| compound | case | theory | remark | result |
|---|---|---|---|---|
| aqueous acid attack by H3O⁺ on cluster-modeled InP (In(OH)2(H2O)-PH2) with hydrolytic In-P bond rupture | hydrolysis reaction, 2 additional explicit waters, etchant concentration 1 mol/L | r2SCAN-D4/SMD//B3LYP-D4 | this method missed its lab check; the change with temperature is unreliable; the metal has fewer neighbors than in many solids, so may react far more easily than its film; the metal may hold too few waters; ωB97M-V's barriers on metals are below measured ones | log₁₀(k_TST/s⁻¹) per bond (80 °C, [etchant] = 1 M) 1.6; log₁₀(k_TST/s⁻¹) per bond (160 °C, [etchant] = 1 M) 3.6 |
| Si-Ge bond breaking by HF(aq) in SiGe modeled as a Si(GeH3)(OH)2-GeH3 cluster | associative pathway, 2 additional explicit waters, etchant concentration 1 mol/L | ωB97M-V/C-PCM//B3LYP-D4 | this method missed its lab check; the change with temperature is unreliable; ωB97M-V's barriers for Ge and SiGe are far above those from measured etch rates | log₁₀(k_TST/s⁻¹) per bond (80 °C, [etchant] = 1 M) 0.1 |
| the aqueous cleavage of the Ge-N bond of GeF3-NH2 (a cluster model of the oxidised surface of a nitride of Ge) by water | 3 further explicit waters, in pure water, associative path | ωB97M-V/C-PCM//B3LYP-D4 | this method missed its lab check; the change with temperature is unreliable | common logarithm of the transition-state theory (TST) rate per bond per second in pure water at 80 °C 0.3; common logarithm of the transition-state theory (TST) rate per bond per second in pure water at 160 °C 2.6 |
| the aqueous cleavage of the Sn-N bond of Sn(OH)3-NHSn(OH)3 (a cluster model of the oxidised surface of a nitride of Sn) by HF | 3 further explicit waters, etchant at 1 mol/L, a path on which the metal first binds the new group | LC-ωPBE-D3(BJ)/SMD//B3LYP-D4 | this method missed its lab check; the change with temperature is unreliable; the metal has fewer neighbors than in many solids, so may react far more easily than its film; the metal may hold too few waters; ωB97M-V's barriers on metals are below measured ones; forms with a further bridge, which can be much lower, were left out | log₁₀(k_TST/s⁻¹) per bond (80 °C, [etchant] = 1 M) 2.1 |